First-principles data

## KNbV2O8 in R-3m
r²SCAN+rVV10 results
density ρ: 3.02 g/cm^3
cohesive energy of the solid: 5.97 eV/atom

## Li2MnTiO4 in C2
r²SCAN+U results
magnetization M: 0.00 μ_B/atom

## alpha-NaFeO2-type SrHfN2 in R-3m
r2SCAN results
incompressibility: 168 GPa

## LuPt5P in P4/mmm
r2SCAN results
calculated band gap E_g: 0.00 eV

## K3NiMn2O6 in C2/m
r²SCAN+U+rVV10 results
calculated min. direct gap: 0.77 eV

## HgCo3O6 in C2/m
r²SCAN+U results
volume: 11.4 Å3/atom

## TbMnCrO6 in Cmcm
a learned potential, on a structure that the potential relaxed and DFT didn't results
volume of the MLFF-optimized structure without DFT optimization: 10.83 Å3/atom
MLFF formation energy E_form of the MLFF-optimised structure without DFT re-optimisation: -2.335 eV/atom
energy relative to competing phases from a machine-learning potential, on a geometry optimized with the potential but not with DFT: 124 meV per atom

## NaBa2Ag6 in P6/mmm
r2SCAN results
volume: 26.8 Å3/atom

## Ca2CdSnS4 in Pmm2
r2SCAN results
magnetization M: 0.00 μ_B/atom

## Ta2W in I4/mmm
r2SCAN results
density ρ: 17.53 g/cm^3
cohesive energy of the solid: 8.04 eV/atom
density of states at the Fermi energy: 0.89 per eV per atom

## γ-Fe2SiO4 in Fd-3m
HSE06 results
largest local moment: 3.50 μB
μ_0M_s: 0.00 T
energy of the lowest non-ferromagnetic order relative to the ferromagnetic state: -5 meV per magnetic atom
experiment: Fe2SiO4 (Pnma): ordered moment 4 μB (for Fe, 4.2 K, Fe I site)

## RbCuTe in P63/mmc
PBE results
volume: 31.9 Å3/atom